{"formula": "orthorhombic lutetium nickel silicide (LuNiSi₃)", "sg": "#65", "case": "element: Ni", "xc": "PBEsol, harmonic", "root-mean-square displacement of Ni along one axis at 298 K by PBEsol [Å]": 0.065}